DFT results

the reaction CCHCHCHCHC* → CCHCHCCHC* + H* on Ru(10-11) was studied in optB88-vdW//rev-vdW-DF2 (remark: not checked against measurements), where its energy of reaction with all species adsorbed separately equals -0.44 eV.
The reaction H* + H* → H2(g) (recombinative desorption) with one atom from each of two neighbouring top atoms that aren't dimerised (SiH-H and SiH-H) on H-covered Si(001)-2×1, strained by +3.0% in its plane (2.51 nm² cell) was studied in rev-vdW-DF2//r2SCAN+rVV10 (remark: not checked against measurements), where its energy of reaction to the separated products equals 0.22 eV, its pre-desorption reaction energy (to adsorbed products) equals 0.20 eV and its desorption energy E_des (gaseous product) equals 0.03 eV.
The reaction O-[C4H12NSi]* + MoO2Br2 → O-MoOBr2(O[C4H12NSi])* at a full inhibitor layer of bis(dimethylamino)dimethylsilane (bound by SiMe2(NMe2)2 + H* → SiC4H12N* + C2H7N; 2.1 per nm²), less one molecule per cell, on amorphous SiO2 surface with an OH density of 4.1 nm⁻² (supercell area of 1.45 nm²) was studied in r2SCAN+rVV10 (remark: not checked against measurements; one patch of a glass that a learned potential made; the reference layer relaxed to a lower form; the slab has a lower form), where its reaction energy before product desorption, relative to the separated reactants equals -0.60 eV.
SiH2Cl(ads) → SiHCl(ads) + H(ads) on the Mo(110) surface was studied in RPBE//rev-vdW-DF2 (remark: not checked against measurements), where its energy of reaction with all species adsorbed separately equals -0.41 eV.
Within RPBE//rev-vdW-DF2, CH3CH2CH2CH(ads) → CH3CH2CH2C(ads) + H(ads) on the Rh(211) surface (remark: not checked against measurements) is found to have an energy of reaction with all species adsorbed separately of -0.15 eV.
Within rev-vdW-DF2//r2SCAN+rVV10, the reaction Hf(NEtMe)4 → Hf(NEtMe)3* + NEtMe* (dissociative adsorption) on adsorbate-free monoclinic ZrO2(-111) (surface supercell of 1.33 nm²) (remark: not checked against measurements) is found to have a reaction energy from separated reactants to product of -2.32 eV and a reaction energy at the most stable site found, from separated reactants to product of -3.21 eV.
CHOH* → CH* + OH* on Co/Si-terminated CoSi(100) was studied in rev-vdW-DF2 (remark: not checked against measurements), where its energy of reaction with all species adsorbed separately equals -1.01 eV.
Within r2SCAN+rVV10//rev-vdW-DF2, CH3C* → CH2C* + H* on N/Ti-terminated TiN(100) (remark: not checked against measurements) is found to have an energy of reaction with all species adsorbed separately of 0.47 eV.
Within r2SCAN+rVV10//rev-vdW-DF2, the reaction SiH3F* → SiH3* + F* on Si-terminated IrSi(011) (axes b < a < c) (remark: not checked against measurements) is found to have an energy of reaction with all species adsorbed separately of -1.97 eV.
Within rev-vdW-DF2, COOH(ads) → COH(ads) + O(ads) on the Ir(211) surface (remark: not checked against measurements) is found to have an energy of reaction with all species adsorbed separately of -0.14 eV.